formula, case, method, length of the newly formed Si-Ge bond in the product [Å], length of the newly formed Si-H bond in the product [Å]
hydrogen-terminated Ge(001)-2×1 surface, "reaction Si2H6(g) + H* → Si2H5* + H2(g) (exchange with a surface group; the molecule's Si atom gives one of its own H atoms to the leaving group, and takes the surface's) at a surface Ge atom, 2.56 nm² supercell", r²SCAN+rVV10, 2.39, 1.49